Simulation summary

Within DFT-r2SCAN, lanthanum nickel silicide (LaNi6Si4) in P-6m2, no. 187 is found to have a plasma frequency of 3.58 eV, a rms Fermi velocity of 3.52 ×10⁵ m/s, a resistivity times mean free path of 14.8 ×10⁻¹⁶ Ω m², a lowest plasma frequency of 3.16 eV, a highest plasma frequency of 4.31 eV and a resistivity times mean free path along best axis of 9.41 ×10⁻¹⁶ Ω m².

the Y-Ni-Zn compound Y2Ni2Zn in C2/c, no. 15 was studied in DFT-r2SCAN, where its plasma frequency equals 2.81 eV, its rms Fermi velocity equals 3.01 ×10⁵ m/s, its resistivity times mean free path equals 20.5 ×10⁻¹⁶ Ω m², its lowest plasma frequency equals 2.32 eV, its highest plasma frequency equals 3.18 eV and its resistivity times mean free path along best axis equals 17.1 ×10⁻¹⁶ Ω m².

calcium magnesium palladium antimonide (Ca2MgPd4Sb3) in P-4m2, no. 115 was studied in DFT-r2SCAN, where its plasma frequency equals 4.11 eV, its rms Fermi velocity equals 5.81 ×10⁵ m/s, its resistivity times mean free path equals 17.5 ×10⁻¹⁶ Ω m², its lowest plasma frequency equals 3.94 eV, its highest plasma frequency equals 4.20 eV and its resistivity times mean free path along best axis equals 16.1 ×10⁻¹⁶ Ω m².

barium palladium scandium oxide (Ba2PdScO6) in Fm-3m, no. 225 was studied in DFT-r2SCAN, where its plasma frequency equals 1.49 eV, its rms Fermi velocity equals 1.55 ×10⁵ m/s, its resistivity times mean free path equals 35.4 ×10⁻¹⁶ Ω m² and its spin polarisation of current equals -100 %.

the Ag-In-Bi compound Ag6InBi in P-6m2, no. 187 was studied in DFT-r2SCAN, where its plasma frequency equals 5.55 eV, its rms Fermi velocity equals 9.01 ×10⁵ m/s, its resistivity times mean free path equals 15.6 ×10⁻¹⁶ Ω m², its lowest plasma frequency equals 5.45 eV, its highest plasma frequency equals 5.77 eV and its resistivity times mean free path along best axis equals 13.9 ×10⁻¹⁶ Ω m².

the Ag-Zn-In compound Ag5ZnIn in P4/mmm, no. 123 was studied in DFT-r2SCAN, where its plasma frequency equals 8.22 eV, its rms Fermi velocity equals 11.9 ×10⁵ m/s, its resistivity times mean free path equals 9.13 ×10⁻¹⁶ Ω m², its lowest plasma frequency equals 7.64 eV, its highest plasma frequency equals 8.49 eV and its resistivity times mean free path along best axis equals 8.46 ×10⁻¹⁶ Ω m².

IrPd3Sn4 in Pm was studied in DFT-r2SCAN, where its plasma frequency equals 3.93 eV, its rms Fermi velocity equals 6.62 ×10⁵ m/s, its resistivity times mean free path equals 22.4 ×10⁻¹⁶ Ω m², its lowest plasma frequency equals 2.89 eV, its highest plasma frequency equals 4.55 eV and its resistivity times mean free path along best axis equals 18.3 ×10⁻¹⁶ Ω m².

Within DFT-r2SCAN, strontium ruthenium carbide (Sr3RuC4) in C2/m, no. 12 is found to have a plasma frequency of 1.00 eV, a rms Fermi velocity of 2.36 ×10⁵ m/s, a resistivity times mean free path of 128 ×10⁻¹⁶ Ω m², a lowest plasma frequency of 0.72 eV, a highest plasma frequency of 1.28 eV and a resistivity times mean free path along best axis of 93.5 ×10⁻¹⁶ Ω m².

Within DFT-r2SCAN, SrLaRh2Ga4 in Amm2 is found to have a plasma frequency of 3.88 eV, a rms Fermi velocity of 5.09 ×10⁵ m/s, a resistivity times mean free path of 17.4 ×10⁻¹⁶ Ω m², a lowest plasma frequency of 3.44 eV, a highest plasma frequency of 4.28 eV and a resistivity times mean free path along best axis of 14.9 ×10⁻¹⁶ Ω m².

Within DFT-r2SCAN, the Ba-Ir-Ga compound Ba2IrGa3 in P63/mmc, no. 194 is found to have a plasma frequency of 3.42 eV, a rms Fermi velocity of 4.18 ×10⁵ m/s, a resistivity times mean free path of 19.2 ×10⁻¹⁶ Ω m², a lowest plasma frequency of 2.97 eV, a highest plasma frequency of 4.18 eV and a resistivity times mean free path along best axis of 12.8 ×10⁻¹⁶ Ω m².

the Mg-Pd-Cu-Au compound Mg4Pd2CuAu in R-3m, no. 166 was studied in DFT-r2SCAN, where its plasma frequency equals 7.77 eV, its rms Fermi velocity equals 10.9 ×10⁵ m/s, its resistivity times mean free path equals 9.06 ×10⁻¹⁶ Ω m², its lowest plasma frequency equals 7.70 eV, its highest plasma frequency equals 7.81 eV and its resistivity times mean free path along best axis equals 9.02 ×10⁻¹⁶ Ω m².

strontium cobalt rhenium oxide (Sr2CoReO6) in R-3, no. 148 was studied in r2SCAN+U, where its plasma frequency equals 0.36 eV, its rms Fermi velocity equals 0.99 ×10⁵ m/s, its resistivity times mean free path equals 403 ×10⁻¹⁶ Ω m², its lowest plasma frequency equals 0.35 eV, its highest plasma frequency equals 0.36 eV and its resistivity times mean free path along best axis equals 390 ×10⁻¹⁶ Ω m².

the Y-Mg-Rh compound Y6Mg23Rh in Fm-3m, no. 225 was studied in DFT-r2SCAN, where its plasma frequency equals 2.27 eV, its rms Fermi velocity equals 2.45 ×10⁵ m/s and its resistivity times mean free path equals 26.2 ×10⁻¹⁶ Ω m².

PtAg2Zn5 in I4/mmm was studied in DFT-r2SCAN, where its plasma frequency equals 7.54 eV, its rms Fermi velocity equals 11.3 ×10⁵ m/s, its resistivity times mean free path equals 10.2 ×10⁻¹⁶ Ω m², its lowest plasma frequency equals 6.80 eV, its highest plasma frequency equals 7.88 eV and its resistivity times mean free path along best axis equals 9.47 ×10⁻¹⁶ Ω m².

Within r2SCAN+rVV10, copper telluride (CuTe) in P4/nmm, no. 129 is found to have a plasma frequency of 4.85 eV, a rms Fermi velocity of 6.35 ×10⁵ m/s, a resistivity times mean free path of 13.8 ×10⁻¹⁶ Ω m², a lowest plasma frequency of 3.72 eV, a highest plasma frequency of 5.32 eV and a resistivity times mean free path along best axis of 11.7 ×10⁻¹⁶ Ω m².

hafnium manganese aluminum silicide (Hf3MnAl3Si2) in P-62m, no. 189 was studied in DFT-r2SCAN, where its plasma frequency equals 1.93 eV, its rms Fermi velocity equals 2.56 ×10⁵ m/s, its resistivity times mean free path equals 36.8 ×10⁻¹⁶ Ω m², its lowest plasma frequency equals 1.78 eV, its highest plasma frequency equals 2.19 eV and its resistivity times mean free path along best axis equals 26.5 ×10⁻¹⁶ Ω m².

Within DFT-r2SCAN, Co6Ge2C in P4/mmm is found to have a plasma frequency of 3.42 eV, a rms Fermi velocity of 3.35 ×10⁵ m/s, a resistivity times mean free path of 15.3 ×10⁻¹⁶ Ω m², a lowest plasma frequency of 3.31 eV, a highest plasma frequency of 3.62 eV and a resistivity times mean free path along best axis of 13.5 ×10⁻¹⁶ Ω m².

Within r2SCAN+rVV10, La6Ir2SeS3 in C2/m, no. 12 is found to have a plasma frequency of 2.17 eV, a rms Fermi velocity of 2.89 ×10⁵ m/s, a resistivity times mean free path of 33.3 ×10⁻¹⁶ Ω m², a lowest plasma frequency of 1.66 eV, a highest plasma frequency of 2.49 eV and a resistivity times mean free path along best axis of 26.7 ×10⁻¹⁶ Ω m².

Ga5P3Te3 in Pmm2, no. 25 was studied in r2SCAN+rVV10, where its plasma frequency equals 0.38 eV, its rms Fermi velocity equals 2.41 ×10⁵ m/s, its resistivity times mean free path equals 866 ×10⁻¹⁶ Ω m², its lowest plasma frequency equals 0.28 eV, its highest plasma frequency equals 0.47 eV and its resistivity times mean free path along best axis equals 578 ×10⁻¹⁶ Ω m².

scandium ruthenium phosphide (ScRu6P4) in P-6m2, no. 187 was studied in DFT-r2SCAN, where its plasma frequency equals 3.06 eV, its rms Fermi velocity equals 3.50 ×10⁵ m/s, its resistivity times mean free path equals 20.2 ×10⁻¹⁶ Ω m², its lowest plasma frequency equals 2.03 eV, its highest plasma frequency equals 4.45 eV and its resistivity times mean free path along best axis equals 9.71 ×10⁻¹⁶ Ω m².

Within DFT-r2SCAN, the Ho-Ag-Sn compound Ho3Ag4Sn4 in Immm, no. 71 is found to have a plasma frequency of 2.98 eV, a rms Fermi velocity of 6.15 ×10⁵ m/s, a resistivity times mean free path of 37.1 ×10⁻¹⁶ Ω m², a lowest plasma frequency of 2.16 eV, a highest plasma frequency of 3.70 eV and a resistivity times mean free path along best axis of 26.7 ×10⁻¹⁶ Ω m².

Within DFT-r2SCAN, Rb2USb3O12 in R-3m is found to have a plasma frequency of 0.89 eV, a rms Fermi velocity of 1.13 ×10⁵ m/s, a resistivity times mean free path of 73.9 ×10⁻¹⁶ Ω m², a lowest plasma frequency of 0.85 eV, a highest plasma frequency of 0.92 eV and a resistivity times mean free path along best axis of 68.8 ×10⁻¹⁶ Ω m².

ordered Ga0.5Al0.5 in P-1, no. 2 was studied in DFT-r2SCAN, where its plasma frequency equals 11.65 eV, its rms Fermi velocity equals 15.4 ×10⁵ m/s, its resistivity times mean free path equals 5.83 ×10⁻¹⁶ Ω m², its lowest plasma frequency equals 11.13 eV, its highest plasma frequency equals 12.15 eV and its resistivity times mean free path along best axis equals 5.42 ×10⁻¹⁶ Ω m².

Within DFT-r2SCAN, HfNb2Pd9 in I4/mmm is found to have a plasma frequency of 4.07 eV, a rms Fermi velocity of 5.26 ×10⁵ m/s, a resistivity times mean free path of 16.8 ×10⁻¹⁶ Ω m², a lowest plasma frequency of 2.68 eV, a highest plasma frequency of 4.61 eV and a resistivity times mean free path along best axis of 13.0 ×10⁻¹⁶ Ω m².

hafnium osmium arsenide (HfOsAs) in P-62m, no. 189 was studied in DFT-r2SCAN, where its plasma frequency equals 3.10 eV, its rms Fermi velocity equals 2.96 ×10⁵ m/s, its resistivity times mean free path equals 17.0 ×10⁻¹⁶ Ω m², its lowest plasma frequency equals 2.02 eV, its highest plasma frequency equals 4.55 eV and its resistivity times mean free path along best axis equals 8.10 ×10⁻¹⁶ Ω m².

Within DFT-r2SCAN, yttrium zinc silicide (YZnSi) in P-6m2, no. 187 is found to have a plasma frequency of 4.48 eV, a rms Fermi velocity of 6.18 ×10⁵ m/s, a resistivity times mean free path of 15.6 ×10⁻¹⁶ Ω m², a lowest plasma frequency of 4.03 eV, a highest plasma frequency of 4.68 eV and a resistivity times mean free path along best axis of 14.9 ×10⁻¹⁶ Ω m².

Within DFT-r2SCAN, the Ni-Cu compound NiCu3 in Pmmn, no. 59 is found to have a plasma frequency of 5.66 eV, a rms Fermi velocity of 5.79 ×10⁵ m/s, a resistivity times mean free path of 9.28 ×10⁻¹⁶ Ω m², a lowest plasma frequency of 5.40 eV, a highest plasma frequency of 5.90 eV and a resistivity times mean free path along best axis of 8.66 ×10⁻¹⁶ Ω m².

lanthanum silicide (LaSi3) in P63/mmc, no. 194 was studied in DFT-r2SCAN, where its plasma frequency equals 6.24 eV, its rms Fermi velocity equals 9.16 ×10⁵ m/s, its resistivity times mean free path equals 12.4 ×10⁻¹⁶ Ω m², its lowest plasma frequency equals 3.93 eV, its highest plasma frequency equals 9.27 eV and its resistivity times mean free path along best axis equals 6.19 ×10⁻¹⁶ Ω m².

Within DFT-r2SCAN, HfZrZn2 in P4/mmm is found to have a plasma frequency of 2.29 eV, a rms Fermi velocity of 4.33 ×10⁵ m/s, a resistivity times mean free path of 41.7 ×10⁻¹⁶ Ω m², a lowest plasma frequency of 2.27 eV, a highest plasma frequency of 2.35 eV and a resistivity times mean free path along best axis of 40.1 ×10⁻¹⁶ Ω m².

Within DFT-r2SCAN, the Pd-Pt-Cu compound Pd2Pt2Cu in R-3m, no. 166 is found to have a plasma frequency of 4.30 eV, a rms Fermi velocity of 2.92 ×10⁵ m/s, a resistivity times mean free path of 9.00 ×10⁻¹⁶ Ω m², a lowest plasma frequency of 4.05 eV, a highest plasma frequency of 4.76 eV and a resistivity times mean free path along best axis of 8.01 ×10⁻¹⁶ Ω m².

Within DFT-r2SCAN, magnesium iridium copper boride (Mg3Ir3Cu2B) in P-62m, no. 189 is found to have a plasma frequency of 4.11 eV, a rms Fermi velocity of 4.77 ×10⁵ m/s, a resistivity times mean free path of 15.4 ×10⁻¹⁶ Ω m², a lowest plasma frequency of 3.58 eV, a highest plasma frequency of 4.99 eV and a resistivity times mean free path along best axis of 9.45 ×10⁻¹⁶ Ω m².

plutonium cobalt carbide (PuCoC2) in Amm2, no. 38 was studied in DFT-r2SCAN, where its plasma frequency equals 0.86 eV, its rms Fermi velocity equals 1.14 ×10⁵ m/s, its resistivity times mean free path equals 84.6 ×10⁻¹⁶ Ω m², its lowest plasma frequency equals 0.54 eV, its highest plasma frequency equals 1.08 eV and its resistivity times mean free path along best axis equals 54.1 ×10⁻¹⁶ Ω m².